Simulation summary

CaPdIn2 in Cmcm was studied in r2SCAN, where its elastic shear modulus equals 29 GPa and its Young modulus equals 76 GPa.
intermetallic LaMg4Sn2 in P42/mnm, tetragonal was studied in r2SCAN, where its theoretical VBM–CBM gap equals 0.00 eV.
Within r2SCAN+D4, V(Ge)^{×} in Ge5Te6 in R-3m, rhombohedral (Ge-rich) is found to have a defect formation enthalpy ΔHf of 0.51 eV.
Within r2SCAN+rVV10, Sc7Ru2Te2 in Imm2 is found to have a bulk elastic modulus of 83 GPa.
Zr2TiN2 (zirconium titanium nitride) in C2/m, monoclinic was studied in r2SCAN, where its theoretical density equals 6.36 g/cc, its E_hull (compound itself excluded from the hull) equals 9 meV atom⁻¹, its E_coh equals 6.77 eV per atom and its DOS at the Fermi level equals 0.35 per eV per atom.
Y2Zr2N3 (yttrium zirconium nitride) in R-3m, rhombohedral was studied in r2SCAN, where its bulk elastic modulus equals 144 GPa.
V(O)^{×} in Bi2WO6 (bismuth tungsten oxide) in Aea2, orthorhombic was studied in r2SCAN, where its change in net spin moment caused by a single vacancy equals 0.00 Bohr magnetons.
Within r2SCAN, intermetallic PrPd2Cu3(110) surface in Imm2, orthorhombic is found to have a work function of 4.39 eV.
Within r2SCAN, Y3In5S12 (yttrium indium sulfide) in P21/m, monoclinic is found to have a hydrogenic donor ionization energy ED of 51.7 meV, a donor Bohr radius of 7.4 Å and a static dielectric constant for point-charge screening of 18.4.
Within r2SCAN, the (102) surface of Ca2PdAg in P4/mmm is found to have an adsorption energy of OH calculated with the r²SCAN functional of -1.93 eV, an adsorption energy of OOH calculated with the r²SCAN functional of 1.37 eV and a r²SCAN relative adsorption energy ΔΔE_ads(OH − OOH) of -3.299 eV.
Within r2SCAN+rVV10, intermetallic Rh2NbIn in I4/mmm, tetragonal is found to have a formation energy per atom of -0.53 eV per atom.
HfMnGe (hafnium manganese germanide) in Pnma, orthorhombic was studied in r2SCAN, where its theoretical density equals 10.27 g/cc, its E_hull (compound itself excluded from the hull) equals 9 meV atom⁻¹, its E_coh equals 5.11 eV per atom and its DOS at the Fermi level equals 0.26 per eV per atom.
Within r2SCAN+rVV10, the (100) surface of CsSrAsTe3 in P21/c is found to have a surface energy γ of 0.23 J/m2.
Co(i) in ordered In0.75Ga0.25Bi in P-43m, cubic was studied in r2SCAN+rVV10, where its partial atomic volume of a single added Co atom equals -151.5 Å³ and its change in total magnetic moment of the cell on adding one Co atom equals 0.00 Bohr magnetons.
The (101) surface of BaSrSb3 (barium strontium antimonide) in Pnna, orthorhombic was studied in RPBE (remark: on (101), N next to Ba and Sr, H to Sb), where its dissociative chemisorption energy of NH3 with fragments on neighbouring sites at the RPBE level equals 0.32 eV.
Within r2SCAN, intermetallic Mg2AgAl(311) surface in Cmcm, orthorhombic is found to have a work function of 3.96 eV.